1. BiMgK in No. 129: PBE density 4.37 g/cm³, cohesive energy 2.13 eV/atom
2. InAu2Ac2 in No. 127: r²SCAN density 10.93 g/cm³, energy above competing phases -13 meV/atom, cohesive energy 4.13 eV/atom, states at Fermi level 0.61 per eV per atom
3. α-Co2SiO4: r2SCAN+U density 4.70 g/cm³, energy above competing phases -20 meV/atom; vs experiment: density = 4.716 g/cm³ (olivine, X-ray)
4. NaVO2F2 in I41md: r2SCAN+rVV10 density 3.56 g/cm³, energy above competing phases 114 meV/atom, cohesive energy 4.99 eV/atom
5. Zn2IrSc in No. 225: r²SCAN density 10.19 g/cm³, cohesive energy 4.05 eV/atom, states at Fermi level 0.58 per eV per atom
6. CuThGe in No. 194: r²SCAN density 9.77 g/cm³, cohesive energy 5.25 eV/atom
7. OsW3Sc2 in No. 166: r²SCAN density 12.87 g/cm³, energy above competing phases 89 meV/atom, cohesive energy 6.81 eV/atom, states at Fermi level 0.56 per eV per atom
8. CoFeO4H2 in No. 6: r2SCAN+U density 4.88 g/cm³, energy above competing phases 37 meV/atom
9. AuRhSc2Sb2 in No. 122: PBE density 7.96 g/cm³, energy above competing phases -111 meV/atom, cohesive energy 4.65 eV/atom
10. Cs2PbBr4 in I4/mmm: r2SCAN+rVV10 density 4.29 g/cm³, energy above competing phases 37 meV/atom, cohesive energy 3.13 eV/atom
11. Mn2Cu2K3F12 in No. 12: r²SCAN density 3.70 g/cm³, cohesive energy 4.10 eV/atom, states at Fermi level 0.086 per eV per atom
12. ReVSr2O6 in No. 225: r²SCAN density 7.04 g/cm³, energy above competing phases 51 meV/atom, cohesive energy 5.98 eV/atom, states at Fermi level 0.24 per eV per atom
13. NiCs2O2 in No. 71, without spin polarization: r2SCAN+rVV10 density 6.37 g/cm³, cohesive energy 3.55 eV/atom
14. YOBr in P4/nmm: PBE density 4.39 g/cm³, energy above competing phases -63 meV/atom, cohesive energy 5.83 eV/atom
15. Ta3SI7 in No. 8: r2SCAN+rVV10 density 7.25 g/cm³, energy above competing phases -10 meV/atom, cohesive energy 4.14 eV/atom
16. V6O13 in No. 12: r2SCAN+U density 3.92 g/cm³, energy above competing phases -8 meV/atom, states at Fermi level 0.10 per eV per atom; vs experiment: density = 3.9 g/cm³ (monoclinic)
17. Cu2BaSiSe4 in No. 40: PBE density 5.01 g/cm³, energy above competing phases -4 meV/atom, cohesive energy 3.79 eV/atom; vs experiment: Cu2BaSiSe4 (trigonal): density = 5.281 g/cm³ (single crystal, calculated from X-ray cell)
18. Pa2BaCs2O7 in No. 139: r²SCAN density 6.88 g/cm³, energy above competing phases -57 meV/atom, cohesive energy 6.31 eV/atom
19. defect chalcopyrite Ga2HgSe4: r2SCAN+rVV10 density 6.10 g/cm³, energy above competing phases -28 meV/atom, cohesive energy 3.11 eV/atom; vs experiment: density = 6.18 g/cm³ (defect chalcopyrite)
20. inverse perovskite LiSrH3 in Pm-3m: r²SCAN density 2.96 g/cm³, energy above competing phases -23 meV/atom, cohesive energy 2.68 eV/atom; vs experiment: density = 2.877 g/cm³ (perovskite, X-ray powder diffraction)
21. Hg2OI in P2/m: r2SCAN+D4 density 8.50 g/cm³, energy above competing phases 10 meV/atom
22. Th2Y2Ca3Te10 in No. 164, without spin polarization: r2SCAN+rVV10 density 5.58 g/cm³, cohesive energy 4.76 eV/atom
23. beta-MnO2 in P42/mnm: r2SCAN+U density 5.21 g/cm³; vs experiment: density = 5.08 g/cm³ (tetragonal, 298 K)
24. BiCaCs in No. 62: r2SCAN+rVV10 density 5.17 g/cm³, energy above competing phases 52 meV/atom, cohesive energy 2.72 eV/atom